Computed values

| Crystal | Space group | Functional | Remark | E_mix (ref. Mo3Pt and Nb3Pt, both Pm-3n) [meV/atom] |
|---|---|---|---|---|
| Nb3Mo3Pt2 | R32 | AM05 | doubtful: it includes the strain energy of another functional's geometry | -8.123 |
| tetragonal NbMo5Pt2 | P-4m2, no. 115 | RPA@r2SCAN | - | -4.738 |